Compound; Space group; Theory; Width of the Fermi-level window between the doping limits [eV]
trigonal Al35Si2P35; P3m1, no. 156; derived from HSE06, and from the study of doping limits (r2SCAN, against HSE06's band edges); 0.68
Mg2GaGe2P5; C2221; derived from HSE06, and from the study of doping limits (r2SCAN, against HSE06's band edges); 0.49
triclinic LiAg3Mg4Zn4Al4O16; P1, no. 1; derived from HSE06, and from the study of doping limits (r2SCAN, against HSE06's band edges); 0.59
hexagonal CuSc3SiS7; P63, no. 173; derived from HSE06, and from the study of doping limits (r2SCAN, against HSE06's band edges); 0.91